DFT results

Crystal	Case	Method	Remark	Result
bilayer of PtSSe (Se-Pt-S from the bottom) on PtSSe (S-Pt-Se from the bottom) in AbC BcA stacking	stacking written from the bottom layer up, anion sites capitalized	optB86b-vdW	not checked against measurements	Ev vs. top-surface vacuum level -6.262 eV; CBM energy referenced to the top-surface vacuum level -5.209 eV
ZrSSe (S-Zr-Se from the bottom) on ZrSe2 bilayer in AbC BcA stacking	stacking sequence read from the bottom up, capital letters denote anions, lattice-matched by strain	rev-vdW-DF2	not checked against measurements	Ev vs. top-surface vacuum level -5.769 eV; CBM energy referenced to the top-surface vacuum level -5.548 eV
bilayer of GaSe-type GaInSe2 (Se-Ga-In-Se from the bottom) on ZrSe2 in AbC AccA stacking	stacking sequence read from the bottom up, capital letters denote anions, lattice-matched by strain	r²SCAN+rVV10	not checked against measurements	E_VBM relative to the top-surface vacuum level, at k = Γ + 0.14(K − Γ) -6.229 eV; share of the VBM partial charge density in layer 1 from the bottom 20 %; share of the VBM partial charge density in layer 2 from the bottom 80 %; E_CBM at M w.r.t. the vacuum above the top surface -5.385 eV; contribution of layer 1 from the bottom to the conduction band minimum 99 %; contribution of layer 2 from the bottom to the conduction band minimum 1 %
HfSe2 monolayer supported on a polar α-In2Se3-like In2Te3 monolayer	2×2 HfSe2 on the tetrahedral side of a √3×√3 polar layer strained to match, 30° twist, P toward HfSe2	HSE06 on r²SCAN+rVV10 geometries	not checked against measurements	valence band maximum relative to the vacuum above (at 0.43 of the way from Γ to K in the supercell's folded zone) -5.001 eV; share of the VBM partial charge density in layer 1 from the bottom 100 %; share of the VBM partial charge density in layer 2 from the bottom 0.00 %; vacuum-aligned CBM (top-surface vacuum, supercell Γ) -4.827 eV; contribution of layer 1 from the bottom to the conduction band minimum 0.00 %; contribution of layer 2 from the bottom to the conduction band minimum 100 %
two-layer stack of CdI2-type ZnBr2 atop PtSe2 in antiparallel AbC AcB order	stacking sequence read from the bottom up, capital letters denote anions, lattice-matched by strain	rev-vdW-DF2 with spin-orbit coupling	not checked against measurements	vacuum-aligned VBM at Γ (upper-side vacuum) -5.460 eV; share of the VBM partial charge density in layer 1 from the bottom 100 %; share of the VBM partial charge density in layer 2 from the bottom 0.00 %; conduction band edge position Ec relative to the upper vacuum level, at 0.44 of the way from the zone center to M -4.312 eV; contribution of layer 1 from the bottom to the conduction band minimum 97 %; contribution of layer 2 from the bottom to the conduction band minimum 3 %
6-layer stack of BN in Ab Ca Bc Ca Ab Bc stacking	stacking written from the bottom layer up, anion sites capitalized	optB86b-vdW	not checked against measurements	Ev vs. top-surface vacuum level -5.626 eV; CBM energy referenced to the top-surface vacuum level -1.552 eV
α-In2Se3-structured AlGaS2Se monolayer ordered S-Al-Se-Ga-S from its bottom face	geometry optimized from a polar guess, CN 4 metal at the bottom and CN 6 metal at the top	PBEsol with spin-orbit coupling	not checked against measurements; another form is lower than the polar one	vacuum-aligned VBM at Γ (upper-side vacuum) -5.996 eV; E_CBM at M w.r.t. the vacuum above the top surface -5.211 eV
bilayer of GaSe-type Ga2SSe (S-Ga-Ga-Se from the bottom) on HfS2 in AbC BccB stacking	stacking sequence read from the bottom up, capital letters denote anions, lattice-matched by strain	rev-vdW-DF2	not checked against measurements	Ev vs. top-surface vacuum level -6.031 eV; CBM energy referenced to the top-surface vacuum level -5.043 eV
single layer of SnS-type SnGeSeTe with Ge and Te in the upper sublayer and Sn and Se in the lower sublayer	energy-minimized from a polar starting model	r²SCAN+rVV10	not checked against measurements	VBM vs. top-side vacuum level at fractional position 0.80 along Γ–X, counted from Γ -4.576 eV; conduction band minimum relative to the vacuum above (at 0.11 of the way from Y to S) -3.588 eV
an α-In2Se3-type monolayer of Ga2SeTe2 (Se-Ga-Te-Ga-Te from the bottom)	relaxed from a polar start, fourfold metal below and sixfold above	HSE06 on r²SCAN+rVV10 geometries	not checked against measurements; rough, as the gap is nearly or fully closed; the polar form is unstable; another form is lower than the polar one	E_VBM − E_vac(top) at 0.26 of the way from Γ to M -5.266 eV; Γ-valley conduction band edge Ec relative to the vacuum level on the upper side -5.122 eV
bilayer of H-WSeTe (Te-W-Se from the bottom) on H-WSeTe (Se-W-Te from the bottom) in AbA BcB stacking	stacking written from the bottom layer up, anion sites capitalized	rev-vdW-DF2	not checked against measurements	Ev vs. top-surface vacuum level -5.504 eV; CBM energy referenced to the top-surface vacuum level -4.265 eV
bilayer of α-In2Se3-type Al2Se3 (fourfold side up) on α-In2Se3-type Al2Se3 (fourfold side down) in AbBcA BcAaB stacking	stacking written from the bottom layer up, anion sites capitalized	HSE06 on r²SCAN+rVV10 geometries	not checked against measurements	E_VBM − E_vac(top) at 0.24 of the way from Γ to M -5.134 eV; share of the VBM partial charge density in layer 1 from the bottom 50 %; share of the VBM partial charge density in layer 2 from the bottom 50 %; E_CBM at M w.r.t. the vacuum above the top surface -2.817 eV; contribution of layer 1 from the bottom to the conduction band minimum 50 %; contribution of layer 2 from the bottom to the conduction band minimum 50 %
SnSSe (S-Sn-Se from the bottom) on HfSe2 bilayer in AbC BcA stacking	stacking sequence read from the bottom up, capital letters denote anions, lattice-matched by strain	optB86b-vdW	not checked against measurements	Ev vs. top-surface vacuum level -5.446 eV; CBM energy referenced to the top-surface vacuum level -5.287 eV
parallel bilayer of Bi2Se3 in AbCaB CaBcA stacking	stacking written from the bottom layer up, anion sites capitalized	HSE06 on r²SCAN+rVV10 geometries	not checked against measurements	E_VBM − E_vac(top) at 0.05 of the way from Γ to M -6.044 eV; share of the VBM partial charge density in layer 1 from the bottom 50 %; share of the VBM partial charge density in layer 2 from the bottom 50 %; Γ-valley conduction band edge Ec relative to the vacuum level on the upper side -4.981 eV; contribution of layer 1 from the bottom to the conduction band minimum 50 %; contribution of layer 2 from the bottom to the conduction band minimum 50 %
heterobilayer with GaS on top of polar CuGaP2Se6	√3×√3/1×1 supercell, twist angle 30°, polar layer strained to match, its polarization pointing away from GaS, which is on its Cu-free side	HSE06 on r²SCAN+rVV10 geometries	not checked against measurements	E_VBM − E_vac,above at Γ in the folded supercell BZ -6.158 eV; share of the VBM partial charge density in layer 1 from the bottom 100 %; share of the VBM partial charge density in layer 2 from the bottom 0.00 %; vacuum-aligned CBM (top-surface vacuum, supercell Γ) -4.189 eV; contribution of layer 1 from the bottom to the conduction band minimum 96 %; contribution of layer 2 from the bottom to the conduction band minimum 4 %
α-In2Se3-type monolayer of Ga2SSe2 (S-Ga-Se-Ga-Se from the bottom)	polar form: fourfold metal down, structure: reversed, fourfold metal up, lattice of the polar form	r²SCAN+rVV10	not checked against measurements	E_VBM − E_vac(top) at 0.22 of the way from Γ to M -5.074 eV; E_CBM at M w.r.t. the vacuum above the top surface -3.435 eV